Task: estimate the DFT (r2SCAN) result for AlBeMn$_{2}$ (space group F$\bar{4}$3m).
Answer: heat of formation -0.11 eV per atom

Task: estimate the DFT (r2SCAN) result for Mo$_{2}$WN$_{6}$ (space group Cmcm).
Answer: bulk modulus 358 GPa

Q: What does DFT (r2SCAN) give for RuCaO$_{4}$ (space group I4$_{1}$/amd)?
A: The G-modulus is 25 GPa and the Young modulus is 69 GPa.

Q: What does r2SCAN+U give for SrMnC$_{2}$O$_{6}$ (space group P2$_{1}$/c)?
A: The net spin moment is 0.00 μ_B/atom.

Task: estimate the DFT (r2SCAN) result for Ba$_{2}$K$_{2}$SCl$_{4}$ (space group P2$_{1}$/m).
Answer: heat of formation -2.49 eV per atom

Task: estimate the DFT (r2SCAN) result for PbTcNa$_{2}$ (space group P3m1).
Answer: net spin moment 0.00 μ_B/atom

Task: estimate the r2SCAN+rVV10 result for ordered Cd$_{0.5}$Zn$_{0.5}$SnSb$_{2}$ (space group Pc).
Answer: net spin moment 0.00 μ_B/atom

Q: What does DFT-PBEsol give for MnW$_{3}$C$_{4}$ (space group P$\bar{6}$m2)?
A: The heat of formation is -0.09 eV per atom.

Task: estimate the DFT (r2SCAN) result for InMgSi (space group P$\bar{1}$).
Answer: volume 22.0 Å³/atom

Q: What does r2SCAN+U give for BaMo$_{2}$O$_{16}$P$_{4}$ (space group P2$_{1}$/c)?
A: The G-modulus is 41 GPa and the Young modulus is 102 GPa.

Task: estimate the the learned potential PET-MAD, at its own relaxed structure and not DFT's result for WScP$_{2}$ (space group F$\bar{4}$3m).
Answer: volume V after geometry optimisation with a machine-learned force field 16.27 Å³/atom, MLFF-predicted E$_{form}$ after MLFF relaxation -0.917 eV per atom and ΔE$_{MLIP}$ vs. competing phases (all phases MLIP-relaxed) 138 meV/atom

Q: What does r2SCAN+rVV10 give for RuNF$_{2}$ (space group C2/c)?
A: The heat of formation is -1.36 eV per atom.

Task: estimate the r2SCAN+U result for ZrCo$_{3}$O$_{5}$ (space group P6$_{3}$mc).
Answer: volume 11.9 Å³/atom

Q: What does the learned potential PET-MAD, at its own relaxed structure and not DFT's give for Ga13B11 (space group P1)?
A: The volume V after geometry optimisation with a machine-learned force field is 13.99 Å³/atom, the MLFF-predicted E$_{form}$ after MLFF relaxation is 0.187 eV per atom and the ΔE$_{MLIP}$ vs. competing phases (all phases MLIP-relaxed) is 187 meV/atom.

Q: What does r2SCAN+U give for VMgO$_{3}$ (space group Imma)?
A: The heat of formation is -2.71 eV per atom.

Task: estimate the DFT-PBEsol result for ReMo$_{7}$V$_{4}$N$_{16}$ (space group Pmm2).
Answer: maximum on-site magnetic moment 0.52 Bohr magnetons, magnetisation μ$_{0M}$ 0.00 T, spin polarization ratio at the Fermi energy (absolute value) 0.00 % and ferromagnetic stabilization energy relative to the lowest competing magnetic order -19 meV per magnetic atom

Task: estimate the a constant relaxation time in r2SCAN with spin-orbit coupling result for InAuZn$_{2}$O$_{4}$ (space group R3m) (temperature: 300, doping: 20).
Answer: constant-relaxation-time thermoelectric power for 10²⁰ electrons/cm³ at 300 K -43 uV/K and S (p-type, 10²⁰ cm⁻³, 300 K, constant τ) 266 uV/K

Q: What does DFT (r2SCAN) give for VTiN$_{2}$ (space group R$\bar{3}$m)?
A: The G-modulus is 192 GPa and the Young modulus is 467 GPa.

Q: What does DFT (r2SCAN) give for Al$_{8}$W$_{3}$ (10$\bar{1}$) (space group C2/m)?
A: The work function Φ is 3.91 eV.

Task: estimate the DFT (r2SCAN) result for Pd$_{3}$Ge$_{2}$O$_{5}$ (space group P321).
Answer: maximum on-site magnetic moment 0.27 Bohr magnetons, magnetisation μ$_{0M}$ 0.00 T and spin polarization ratio at the Fermi energy (absolute value) 0.00 %

Task: estimate the DFT (r2SCAN) result for Ir$_{3}$Fe (space group I$\bar{4}$3m).
Answer: heat of formation -0.03 eV per atom

Task: estimate the vdW-DF3-opt2 result for hexagonal Bi2Ge2Te5 (space group P-3m1).
Answer: density 7.13 g/cc and signed distance to the hull of all other phases (positive above) 8 meV/atom
When it is measured, the density is 7.28 g/cm³ (trigonal, 87 K, from X-ray cell).

Q: What does r2SCAN+rVV10 give for AgAc$_{2}$CaAs$_{3}$ (space group R3m)?
A: The volume is 29.2 Å³/atom.

Q: What does r2SCAN+rVV10 give for silver titanyl phosphate (AgTiO(PO$_{4}$)) (space group Pnna) (without spin polarization)?
A: The volume is 12.8 Å³/atom.

Q: What does r2SCAN+U+rVV10 give for Bi2NiHfO6 (space group P21/c)?
A: The maximum on-site magnetic moment is 1.66 Bohr magnetons, the magnetisation μ$_{0M}$ is 0.00 T and the ferromagnetic stabilization energy relative to the lowest competing magnetic order is -61 meV per magnetic atom.

Q: What does r2SCAN+U give for cupric ferrite (CuFe$_{2}$O$_{4}$) (space group P$\bar{1}$)?
A: The maximum on-site magnetic moment is 3.91 Bohr magnetons, the magnetisation μ$_{0M}$ is 0.00 T and the ferromagnetic stabilization energy relative to the lowest competing magnetic order is -99 meV per magnetic atom.
Experimentally, CuFe2O4 (tetragonal spinel, I41/amd) has a saturation magnetisation of 0.17 T.

Q: What does r2SCAN+rVV10 give for CuAg$_{2}$SbO$_{4}$ (space group P2/c)?
A: The density is 6.60 g/cc, the E$_{coh}$ is 3.90 eV per atom and the N(E$_{F}$) is 0.051 per eV per atom.

Task: estimate the DFT (r2SCAN) result for Ta$_{3}$N$_{4}$ (space group Cmcm).
Answer: density 13.13 g/cc, signed distance to the hull of all other phases (positive above) 117 meV/atom, E$_{coh}$ 7.34 eV per atom and N(E$_{F}$) 0.29 per eV per atom

Q: What does r2SCAN+rVV10 give for NiCo3S4 (space group R-3m)?
A: The density is 5.25 g/cc, the signed distance to the hull of all other phases (positive above) is 98 meV/atom, the E$_{coh}$ is 4.43 eV per atom and the N(E$_{F}$) is 0.25 per eV per atom.

Q: What does DFT (r2SCAN) give for HfLa$_{2}$O$_{4}$ (space group P3m1) (remark: the magnetic order is undecided)?
A: The net spin moment is 0.07 μ_B/atom.

Q: What does r2SCAN+rVV10 give for CuAuO$_{4}$Se (space group P2$_{1}$/c)?
A: The maximum on-site magnetic moment is 0.58 Bohr magnetons, the magnetisation μ$_{0M}$ is 0.00 T and the ferromagnetic stabilization energy relative to the lowest competing magnetic order is -58 meV per magnetic atom.

Q: What does DFT (r2SCAN) give for Cr$_{3}$Ti$_{2}$HfGe$_{3}$ (011) (space group Pnma)?
A: The work function Φ is 4.18 eV.